DFT results

orthorhombic LiCuO4 in No. 38, in the unit cell of AgCuO4
functional: GGA-PBEsol
mean nearest-neighbour (NN) spacing: 2.025 angstrom
⟨d⟩ from the Li site to its 6 NNs: 2.248 angstrom

tetragonal Sr2GaNbO6 in No. 123, [100]–[001] shear strain: +1.2%
functional: GGA-PBEsol
mean nearest-neighbour (NN) spacing: 2.093 angstrom
shortest O–neighbor distance in the first coordination shell: 1.943 angstrom
first-shell O bond distance (max.): 2.024 angstrom

orthorhombic InGaAlSb3 in No. 44, [010]–[100] shear strain: +4.5%
functional: GGA-PBEsol
mean nearest-neighbour (NN) spacing: 2.692 angstrom
shortest Ga–neighbor distance in the first coordination shell: 2.666 angstrom
first-shell Ga bond distance (max.): 2.675 angstrom

trigonal CrMoN2 in No. 164, biaxially strained by +2% in the (0001) plane, cell otherwise fixed
functional: GGA-PBEsol
mean nearest-neighbour (NN) spacing: 2.079 angstrom
shortest Mo–neighbor distance in the first coordination shell: 2.170 angstrom
first-shell Mo bond distance (max.): 2.170 angstrom